DFT results

With r2SCAN shifted to the HSE06 gap, we obtain for Ge5F12 in P21/c an index of refraction at 589 nm for light polarized perpendicular to the ab-plane of 1.65, a refractive index along the b axis at 589 nm of 1.65 and a refractive index na at 589 nm of 1.66.